Computed values

DFT-r2SCAN run on Co2Fe0.75Ta0.25Ga (Fm-3m), random alloy finished: mean nearest neighbour distances (Co–Fe) = 2.48 Å, mean nearest neighbour distances (Co–Ta) = 2.51 Å
DFT-r2SCAN run on Lu0.5Gd0.5TaO4 (P2/c, no. 13), random substitutional alloy finished: mean nearest neighbour distances (Lu–O) = 2.35 Å, mean nearest neighbour distances (Gd–O) = 2.40 Å
r2SCAN+U run on (Ni0.25Fe0.75)2GeO4 (Fd-3m, no. 227), random substitutional alloy finished: mean nearest neighbour distances (Ni–O) = 2.09 Å, mean nearest neighbour distances (Fe–O) = 2.13 Å
r2SCAN+U run on Ni0.917Ca0.083Nb2O6 (Pbcn), random alloy finished: mean nearest neighbour distances (Ni–O) = 2.07 Å, mean nearest neighbour distances (Ca–O) = 2.26 Å
DFT-r2SCAN run on Co0.75Sc0.25Pt3 (Pm-3m, no. 221), random substitutional alloy finished: mean nearest neighbour distances (Co–Pt) = 2.75 Å, mean nearest neighbour distances (Sc–Pt) = 2.79 Å
r2SCAN+U run on Ca0.5Sr0.5Ni4O8 (R-3m, no. 166), random substitutional alloy finished: mean nearest neighbour distances (Ca–O) = 2.39 Å, mean nearest neighbour distances (Sr–O) = 2.49 Å
DFT-r2SCAN run on Sc2Ge1.8Si0.2O7 (C2/m, no. 12), random substitutional alloy finished: mean nearest neighbour distances (Ge–O) = 1.75 Å, mean nearest neighbour distances (Si–O) = 1.63 Å
r2SCAN+U run on GdTi0.75Al0.25O3 (Pnma, no. 62), random substitutional alloy finished: mean nearest neighbour distances (Ti–O) = 2.04 Å, mean nearest neighbour distances (Al–O) = 1.94 Å
r2SCAN+rVV10 run on CdZnSe (Cd fraction 0.886) (F-43m, no. 216), random substitutional alloy finished: mean nearest neighbour distances (Cd–Se) = 2.64 Å, mean nearest neighbour distances (Zn–Se) = 2.47 Å
r2SCAN+rVV10 run on Zr0.857W0.143S2 (P-3m1, no. 164), random substitutional alloy finished: mean nearest neighbour distances (Zr–S) = 2.56 Å, mean nearest neighbour distances (W–S) = 2.47 Å
DFT-r2SCAN run on Gd2Ti0.75Sn1.25O7 (Fd-3m), random alloy finished: mean nearest neighbour distances (Ti–O) = 1.97 Å, mean nearest neighbour distances (Sn–O) = 2.05 Å
DFT-r2SCAN run on Nb0.733Ta0.267C (Fm-3m), random alloy finished: mean nearest neighbour distances (Nb–C) = 2.24 Å, mean nearest neighbour distances (Ta–C) = 2.23 Å
DFT-r2SCAN run on CuAl0.625In0.375Se2 (I-42d), random alloy finished: mean nearest neighbour distances (Al–Se) = 2.42 Å, mean nearest neighbour distances (In–Se) = 2.60 Å
r2SCAN+U run on LaV0.75Y0.25O3 (Pnma), random alloy finished: mean nearest neighbour distances (V–O) = 2.04 Å, mean nearest neighbour distances (Y–O) = 2.20 Å
DFT-r2SCAN run on Sn0.738Ti0.262O2 (P42/mnm), random alloy finished: mean nearest neighbour distances (Sn–O) = 2.06 Å, mean nearest neighbour distances (Ti–O) = 1.98 Å
r2SCAN+rVV10 run on Pb0.622Mg0.378Se (Fm-3m), random alloy finished: mean nearest neighbour distances (Pb–Se) = 3.04 Å, mean nearest neighbour distances (Mg–Se) = 2.84 Å
r2SCAN+rVV10 run on Sb2S2.25Se0.75 (Pnma), random alloy finished: mean nearest neighbour distances (Sb–S) = 2.58 Å, mean nearest neighbour distances (Sb–Se) = 2.70 Å
DFT-r2SCAN run on (Y0.25Sc0.75)2O3 (Ia-3, no. 206), random substitutional alloy finished: mean nearest neighbour distances (Y–O) = 2.24 Å, mean nearest neighbour distances (Sc–O) = 2.14 Å
DFT-r2SCAN run on HfZrN (Hf fraction 0.5) (Fm-3m, no. 225), random substitutional alloy finished: mean nearest neighbour distances (Hf–N) = 2.26 Å, mean nearest neighbour distances (Zr–N) = 2.30 Å
r2SCAN+rVV10 run on Ti0.256Zr0.744S2 (P-3m1, no. 164), random substitutional alloy finished: mean nearest neighbour distances (Ti–S) = 2.45 Å, mean nearest neighbour distances (Zr–S) = 2.56 Å
DFT-r2SCAN run on Cu2Zn0.5Fe0.5GeS4 (I-42m), random alloy finished: mean nearest neighbour distances (Zn–S) = 2.35 Å, mean nearest neighbour distances (Fe–S) = 2.32 Å
DFT-r2SCAN run on Sc0.75Cr0.25N (Fm-3m, no. 225), random substitutional alloy finished: mean nearest neighbour distances (Sc–N) = 2.22 Å, mean nearest neighbour distances (Cr–N) = 2.17 Å
DFT-r2SCAN run on SrW0.25Cr0.75O4 (I4_1/a, no. 88), random substitutional alloy finished: mean nearest neighbour distances (W–O) = 1.78 Å, mean nearest neighbour distances (Cr–O) = 1.64 Å
r2SCAN+U run on Ni0.938Cr0.062O (Fm-3m, no. 225), random substitutional alloy finished: mean nearest neighbour distances (Ni–O) = 2.10 Å, mean nearest neighbour distances (Cr–O) = 2.12 Å